First-principles data

ZrCr2 [Cmcm] by r²SCAN -> phonon free energy F_ph(50 K) 32 meV per atom, phonon free energy F_ph(100 K) 29 meV per atom, phonon free energy F_ph(200 K) 12 meV per atom, phonon free energy F_ph(298 K) -16 meV per atom, phonon free energy F_ph(600 K) -144 meV per atom, phonon free energy F_ph(1000 K) -374 meV per atom
Br2GeSc2 [R-3m] by r²SCAN+rVV10 -> phonon free energy F_ph(50 K) 29 meV per atom, phonon free energy F_ph(100 K) 25 meV per atom, phonon free energy F_ph(200 K) 6 meV per atom, phonon free energy F_ph(298 K) -25 meV per atom, phonon free energy F_ph(600 K) -161 meV per atom, phonon free energy F_ph(1000 K) -402 meV per atom
Au4V [I4/m] by r²SCAN -> phonon free energy F_ph(50 K) 19 meV per atom, phonon free energy F_ph(100 K) 12 meV per atom, phonon free energy F_ph(200 K) -17 meV per atom, phonon free energy F_ph(298 K) -57 meV per atom, phonon free energy F_ph(600 K) -225 meV per atom, phonon free energy F_ph(1000 K) -507 meV per atom
Al2S2Se [C2/m] by r²SCAN+rVV10 -> phonon free energy F_ph(50 K) 47 meV per atom, phonon free energy F_ph(100 K) 44 meV per atom, phonon free energy F_ph(200 K) 31 meV per atom, phonon free energy F_ph(298 K) 8 meV per atom, phonon free energy F_ph(600 K) -102 meV per atom, phonon free energy F_ph(1000 K) -305 meV per atom
WCl4 [P-1] by r²SCAN+U+rVV10 -> phonon free energy F_ph(50 K) 34 meV per atom, phonon free energy F_ph(100 K) 29 meV per atom, phonon free energy F_ph(200 K) 9 meV per atom, phonon free energy F_ph(298 K) -21 meV per atom, phonon free energy F_ph(600 K) -155 meV per atom, phonon free energy F_ph(1000 K) -393 meV per atom
CoMn2O6 [C2/m] by r²SCAN+U+rVV10 -> phonon free energy F_ph(50 K) 83 meV per atom, phonon free energy F_ph(100 K) 82 meV per atom, phonon free energy F_ph(200 K) 77 meV per atom, phonon free energy F_ph(298 K) 67 meV per atom, phonon free energy F_ph(600 K) 2 meV per atom, phonon free energy F_ph(1000 K) -137 meV per atom
Fe3Y [P63/mmc] by r²SCAN -> phonon free energy F_ph(50 K) 31 meV per atom, phonon free energy F_ph(100 K) 28 meV per atom, phonon free energy F_ph(200 K) 11 meV per atom, phonon free energy F_ph(298 K) -17 meV per atom, phonon free energy F_ph(600 K) -146 meV per atom, phonon free energy F_ph(1000 K) -377 meV per atom
Ag2B2SSe3 [C2] by r²SCAN -> phonon free energy F_ph(50 K) 45 meV per atom, phonon free energy F_ph(100 K) 41 meV per atom, phonon free energy F_ph(200 K) 22 meV per atom, phonon free energy F_ph(298 K) -5 meV per atom, phonon free energy F_ph(600 K) -130 meV per atom, phonon free energy F_ph(1000 K) -352 meV per atom
CaF2Sr [R-3m] by r²SCAN -> phonon free energy F_ph(50 K) 34 meV per atom, phonon free energy F_ph(100 K) 31 meV per atom, phonon free energy F_ph(200 K) 14 meV per atom, phonon free energy F_ph(298 K) -14 meV per atom, phonon free energy F_ph(600 K) -141 meV per atom, phonon free energy F_ph(1000 K) -369 meV per atom
Hg2CdSe3 [Cc] by r²SCAN+rVV10 -> phonon free energy F_ph(50 K) 17 meV per atom, phonon free energy F_ph(100 K) 7 meV per atom, phonon free energy F_ph(200 K) -27 meV per atom, phonon free energy F_ph(298 K) -73 meV per atom, phonon free energy F_ph(600 K) -257 meV per atom, phonon free energy F_ph(1000 K) -561 meV per atom
NbO3Sr [Pnma] by r²SCAN -> phonon free energy F_ph(50 K) 58 meV per atom, phonon free energy F_ph(100 K) 56 meV per atom, phonon free energy F_ph(200 K) 45 meV per atom, phonon free energy F_ph(298 K) 26 meV per atom, phonon free energy F_ph(600 K) -71 meV per atom, phonon free energy F_ph(1000 K) -255 meV per atom
Cu3Ho2RbS5 [Cmcm] by r²SCAN -> phonon free energy F_ph(50 K) 30 meV per atom, phonon free energy F_ph(100 K) 25 meV per atom, phonon free energy F_ph(200 K) 4 meV per atom, phonon free energy F_ph(298 K) -28 meV per atom, phonon free energy F_ph(600 K) -169 meV per atom, phonon free energy F_ph(1000 K) -415 meV per atom
MgSe8Zn7 [F-43m] by r²SCAN -> phonon free energy F_ph(50 K) 29 meV per atom, phonon free energy F_ph(100 K) 24 meV per atom, phonon free energy F_ph(200 K) 3 meV per atom, phonon free energy F_ph(298 K) -29 meV per atom, phonon free energy F_ph(600 K) -169 meV per atom, phonon free energy F_ph(1000 K) -416 meV per atom
AlBiO6Pt [P-31c] by r²SCAN -> phonon free energy F_ph(50 K) 73 meV per atom, phonon free energy F_ph(100 K) 72 meV per atom, phonon free energy F_ph(200 K) 65 meV per atom, phonon free energy F_ph(298 K) 50 meV per atom, phonon free energy F_ph(600 K) -27 meV per atom, phonon free energy F_ph(1000 K) -185 meV per atom
Ir3Mo [P63/mmc] by r²SCAN -> phonon free energy F_ph(50 K) 31 meV per atom, phonon free energy F_ph(100 K) 28 meV per atom, phonon free energy F_ph(200 K) 10 meV per atom, phonon free energy F_ph(298 K) -18 meV per atom, phonon free energy F_ph(600 K) -148 meV per atom, phonon free energy F_ph(1000 K) -381 meV per atom
SrLaAuTe3 [Pnma] by r²SCAN+rVV10 -> phonon free energy F_ph(50 K) 15 meV per atom, phonon free energy F_ph(100 K) 5 meV per atom, phonon free energy F_ph(200 K) -28 meV per atom, phonon free energy F_ph(298 K) -73 meV per atom, phonon free energy F_ph(600 K) -257 meV per atom, phonon free energy F_ph(1000 K) -561 meV per atom
Be2CuGaS4 [I-42m] by r²SCAN -> phonon free energy F_ph(50 K) 56 meV per atom, phonon free energy F_ph(100 K) 54 meV per atom, phonon free energy F_ph(200 K) 44 meV per atom, phonon free energy F_ph(298 K) 26 meV per atom, phonon free energy F_ph(600 K) -69 meV per atom, phonon free energy F_ph(1000 K) -252 meV per atom
RbCO2N5 [Cc] by r²SCAN -> phonon free energy F_ph(50 K) 115 meV per atom, phonon free energy F_ph(100 K) 111 meV per atom, phonon free energy F_ph(200 K) 98 meV per atom, phonon free energy F_ph(298 K) 79 meV per atom, phonon free energy F_ph(600 K) -7 meV per atom, phonon free energy F_ph(1000 K) -167 meV per atom
GeO6Pd2 [C2/m] by r²SCAN+rVV10 -> phonon free energy F_ph(50 K) 80 meV per atom, phonon free energy F_ph(100 K) 79 meV per atom, phonon free energy F_ph(200 K) 73 meV per atom, phonon free energy F_ph(298 K) 61 meV per atom, phonon free energy F_ph(600 K) -9 meV per atom, phonon free energy F_ph(1000 K) -155 meV per atom
BaMgS3Zn [Cmcm] by r²SCAN -> phonon free energy F_ph(50 K) 34 meV per atom, phonon free energy F_ph(100 K) 30 meV per atom, phonon free energy F_ph(200 K) 12 meV per atom, phonon free energy F_ph(298 K) -17 meV per atom, phonon free energy F_ph(600 K) -147 meV per atom, phonon free energy F_ph(1000 K) -378 meV per atom
At2Ti [P-3m1] by r²SCAN+rVV10 -> phonon free energy F_ph(50 K) 16 meV per atom, phonon free energy F_ph(100 K) 6 meV per atom, phonon free energy F_ph(200 K) -27 meV per atom, phonon free energy F_ph(298 K) -73 meV per atom, phonon free energy F_ph(600 K) -257 meV per atom, phonon free energy F_ph(1000 K) -560 meV per atom
Ru(TeO3)2 [P21/c] by r²SCAN -> phonon free energy F_ph(50 K) 66 meV per atom, phonon free energy F_ph(100 K) 64 meV per atom, phonon free energy F_ph(200 K) 53 meV per atom, phonon free energy F_ph(298 K) 34 meV per atom, phonon free energy F_ph(600 K) -59 meV per atom, phonon free energy F_ph(1000 K) -238 meV per atom
CeCr(BO3)2 [R-3] by r²SCAN+U -> phonon free energy F_ph(50 K) 97 meV per atom, phonon free energy F_ph(100 K) 96 meV per atom, phonon free energy F_ph(200 K) 89 meV per atom, phonon free energy F_ph(298 K) 75 meV per atom, phonon free energy F_ph(600 K) 4 meV per atom, phonon free energy F_ph(1000 K) -140 meV per atom
Ca2CuF8Sr [P-1] by r²SCAN -> phonon free energy F_ph(50 K) 46 meV per atom, phonon free energy F_ph(100 K) 43 meV per atom, phonon free energy F_ph(200 K) 31 meV per atom, phonon free energy F_ph(298 K) 9 meV per atom, phonon free energy F_ph(600 K) -99 meV per atom, phonon free energy F_ph(1000 K) -300 meV per atom